Computed values

At the ωB97X-D3(BJ) level, gaseous VEt3(OH) (name: triethyl(hydroxo)vanadium) shows a center-to-ligand d_min(V–C) of 2.004 Å, a maximum V–C distance (central atom to ligand) of 2.010 Å, an internuclear separation R(V–O) of 1.779 Å, a smallest carbon–vanadium–carbon angle of 103 deg, a largest C–V–C bond angle of 109 deg and a smallest carbon–vanadium–oxygen angle of 107 deg.